DFT results

crystal & symmetry & system & functional & remark & energy of substitution [eV] \\
\hline
Ca2RhIn3 & R-3m & Zr substituting for Ca, 1 in 8 & r2SCAN+D3(BJ) & doubtful & 0.9 \\